DFT results

monoclinic HfO2 (space group P21/c), F on O's site next to N on O's site, charge -1, spin 1/2, on the O site with 4 Hf at a mean 2.20 Å and the O site with 3 Hf at a mean 2.08 Å, about C1 symmetry, nucleus: Hf with 7 O at 2.05 to 2.23 Å, 3.38 Å from the atom with the most spin; PBEsol on HSE06 geometries (remark: hardly checked against measurements for such a metal; the orbital term is left out, and may be large; the isotropic part lacks core polarization); ¹⁷⁷Hf isotropic hyperfine parameter a_iso: 14.6 MHz; axial hyperfine constant b of hafnium-177 with A∥ = a + 2b: -1.18 MHz